{"compound": "gaseous ZnH(SiMe3)", "system": "name: hydrido(trimethylsilyl)zinc", "method": "CCSD(T)//ωB97X-D3(BJ)", "remark": "not checked against measurements", "vertical ionization energy [eV]": 8.63, "adiabatic ionization energy [eV]": 8.05}
{"compound": "gaseous In(O2CH)", "system": "name: (formato)indium", "method": "PBE0-D3(BJ)//ωB97X-D3(BJ)", "remark": "not checked against measurements", "vertical ionization energy [eV]": 9.11, "adiabatic ionization energy [eV]": 9.00, "vertical electron affinity [eV]": 0.30, "adiabatic electron affinity [eV]": 0.38, "anion vertical detachment energy [eV]": 0.52}
{"compound": "gaseous GeOCl2", "system": "name: dichlorooxogermanium", "method": "CCSD(T)//ωB97X-D3(BJ)", "vertical ionization energy [eV]": 11.04}
{"compound": "gaseous tBuBr", "system": "name: tert-butyl bromide", "method": "CCSD(T)//ωB97X-D3(BJ)", "vertical ionization energy [eV]": 9.99}
{"compound": "gaseous RuF2(NH2)", "system": "name: amidodifluororuthenium", "method": "PBE0-D3(BJ)//ωB97X-D3(BJ)", "remark": "not checked against measurements; a ground state's spin is unsure", "vertical ionization energy [eV]": 8.98, "adiabatic ionization energy [eV]": 8.71, "vertical electron affinity [eV]": 1.24, "adiabatic electron affinity [eV]": 1.93}
{"compound": "gaseous CF3O", "system": "name: trifluoromethoxy radical", "method": "CCSD(T)//ωB97X-D3(BJ)", "remark": "not checked against measurements", "vertical ionization energy [eV]": 13.88, "vertical electron affinity [eV]": 3.57, "anion vertical detachment energy [eV]": 5.56}
{"compound": "gaseous Nb(SiH3)F4", "system": "name: tetrafluoro(silyl)niobium", "method": "PBE0-D3(BJ)//ωB97X-D3(BJ)", "remark": "not checked against measurements", "vertical ionization energy [eV]": 10.22, "adiabatic ionization energy (the cation is rearranged) [eV]": 7.96, "vertical electron affinity [eV]": 1.25, "adiabatic electron affinity [eV]": 2.06, "anion vertical detachment energy [eV]": 2.71}
{"compound": "gaseous SnFCl2", "system": "name: dichlorofluorotin", "method": "B2GP-PLYP-D3(BJ)//ωB97X-D3(BJ)", "remark": "not checked against measurements", "vertical ionization energy [eV]": 10.01, "adiabatic ionization energy [eV]": 9.06, "vertical electron affinity [eV]": 3.40, "adiabatic electron affinity [eV]": 4.15, "anion vertical detachment energy [eV]": 4.61}
{"compound": "gaseous Ru(CO)2(PF3)", "system": "name: dicarbonyl(trifluorophosphine)ruthenium", "method": "B2GP-PLYP-D3(BJ)//ωB97X-D3(BJ)", "remark": "not checked against measurements", "vertical ionization energy [eV]": 8.39, "adiabatic ionization energy [eV]": 7.68, "vertical electron affinity [eV]": 1.79, "adiabatic electron affinity [eV]": 2.20, "anion vertical detachment energy [eV]": 2.69}
{"compound": "gaseous HfCl2(NH3)", "system": "name: amminedichlorohafnium", "method": "B2GP-PLYP-D3(BJ)//ωB97X-D3(BJ)", "remark": "not checked against measurements", "vertical ionization energy [eV]": 6.29, "adiabatic ionization energy [eV]": 5.71}
{"compound": "gaseous InCl2(PH3)", "system": "name: dichloro(phosphine)indium", "method": "ωB97M-V//ωB97X-D3(BJ)", "remark": "not checked against measurements", "vertical ionization energy [eV]": 8.11, "adiabatic ionization energy [eV]": 6.99, "vertical electron affinity [eV]": 2.09, "adiabatic electron affinity [eV]": 3.04, "anion vertical detachment energy [eV]": 3.70}
{"compound": "gaseous PhEt", "system": "name: ethylbenzene", "method": "r²SCAN-D4//ωB97X-D3(BJ)", "remark": "this method's mean absolute error is over its lab check's limit", "vertical ionization energy [eV]": 8.68}
{"compound": "gaseous Ti(NH2)3(NMe2)", "system": "name: triamido(dimethylamido)titanium", "method": "B2GP-PLYP-D3(BJ)//ωB97X-D3(BJ)", "remark": "not checked against measurements", "vertical ionization energy [eV]": 8.16, "adiabatic ionization energy [eV]": 7.17, "adiabatic electron affinity [eV]": 0.07, "anion vertical detachment energy [eV]": 0.60}
{"compound": "gaseous Al(SiH3)3", "system": "name: tris(silyl)aluminium", "method": "ωB97M-V//ωB97X-D3(BJ)", "remark": "not checked against measurements", "vertical ionization energy [eV]": 9.13, "adiabatic ionization energy [eV]": 8.28, "vertical electron affinity [eV]": 1.12, "adiabatic electron affinity [eV]": 1.45, "anion vertical detachment energy [eV]": 2.03}
{"compound": "gaseous GeCl(NH2)", "system": "name: amidochlorogermanium", "method": "PBE0-D3(BJ)//ωB97X-D3(BJ)", "remark": "not checked against measurements", "vertical ionization energy [eV]": 9.84, "adiabatic ionization energy [eV]": 9.41, "vertical electron affinity [eV]": 0.13, "adiabatic electron affinity [eV]": 0.57, "anion vertical detachment energy [eV]": 1.35}
{"compound": "gaseous ZrF2Cl2", "system": "name: dichlorodifluorozirconium", "method": "r²SCAN-D4//ωB97X-D3(BJ)", "vertical ionization energy [eV]": 11.69}